PBEsol predicts that Cu₂Pt₂Co (112̄0) [R3m, No. 160] (8.0 Å film) has a density of states within about 0.2 eV of the Fermi level of 0.890 states/eV per atom, a spin polarisation near the Fermi level of -46.08 % and a largest spin moment on one atom of 1.982 μB.

PBEsol predicts that a neutral interstitial H atom (Hᵢ) in Ga₄ZnIr [I4/mcm, No. 140] (24-atom cell) has a density of states within about 0.4 eV of the Fermi level of 0.368 states/eV per atom.

HSE06 gives MgHgS2 [Cm] a computed band gap of 1.94 eV.

HISS predicts that Al₅PtRh₄ (110) [P4/mmm, No. 123] (4.2 Å film) has a work function of 4.88 eV.

EAM (force field) gives Cu₄Ni₃Co [R3m, No. 160] a volume of 11.4 Å³ per atom.

r²SCAN gives AlAu₂Zr₃ [I4₁/amd, No. 141] a lattice constant a of 8.739 Å and a lattice constant c of 12.36 Å.

r²SCAN predicts that HgYCsSe₃ (110) [Cmcm, No. 63] (4.1 Å film) has an ionization energy of 5.06 eV.

r²SCAN gives a neutral Ca vacancy in CaLaAl2Si2 [P-3m1] (24-atom cell) a density of states within about 0.4 eV of the Fermi level of 0.423 states/eV per atom.

PBEsol gives GaIn₄AsSb₄ (100) [Imm2, No. 44] (9.0 Å film) an electron affinity of 4.06 eV.

r2SCAN-L gives Sr5Ca2 [C2/m] a density of states within about 0.4 eV of the Fermi level of 1.260 states/eV per atom.

MACE-MPA-0 (machine-learned potential) predicts that NbTa₂C₃ (001) [Cmcm, No. 63] (8.9 Å film) has a surface energy of 1.80 J/m².

HSE06 predicts that CuHf₂Ge₂ [C2/m, No. 12] has a density of states within about 0.2 eV of the Fermi level of 0.313 states/eV per atom.

PBEsol predicts that the neutral Hf vacancy (V_Hf) in RhRuZrHf [F4̄3m, No. 216] (32-atom cell) has a density of states within about 0.4 eV of the Fermi level of 0.662 states/eV per atom.

HSE06+D3(BJ) predicts that a C-for-Si substitution (C_Si) in 1T-silicon ditelluride (1 in 9) (remark: doubtful: it includes the strain energy of another functional's geometry) has a substitution energy of 3.85 eV.

OFR2 gives InCu₂Sc₂ [P4/mbm, No. 127] a density of states within about 0.2 eV of the Fermi level of 0.745 states/eV per atom.

r2SCAN+D4 gives neutral antisite As on the P sublattice (As_P) (next to 4 Al) in Al₃GaP₂As₂ [P3m1, No. 156] (32-atom cell, from the pure elements) a formation energy of 0.24 eV.